Computed values

Crystal, Space group, Case, Method, Remark, Result
La5In3(101), I4/mcm, 5.5 Å slab, PBEsol, -, density of states within about 0.2 eV of the Fermi level 1.298 states/eV per atom
PtAgF4, Fmmm, "Hg at the Ag position, 1 in every 4 substituted", HSE06, doubtful: it relaxed to a cell whose proportions differ from the given one's by over 8%, density of states within about 0.4 eV of the Fermi level 0.230 states/eV per atom
CaSnO3, R-3, "Bi at the Ca position, 1 in every 8 substituted", AM05, doubtful: it includes the strain energy of another functional's geometry, substitution energy 5.9 eV
CaCd3Zn2N2As2, Pm, -, r²SCAN, -, density of states within about 0.4 eV of the Fermi level 0.102 states/eV per atom
CoNi5, P2/m, -, PBEsol, -, magnetic moment 0.8 μB/atom
Cd2SnBr6, C2/m, -, HISS+SOC, -, computed band gap 3.5 eV
TaW5Mo3, P-1, "Nb at the Ta position, 1 in every 4 substituted", MACE-MPA-0 (machine-learned potential), -, substitution energy 0.1 eV
NaHfZr2O6, Cm, -, SevenNet-0 (machine-learned potential), -, formation energy -3.0 eV/atom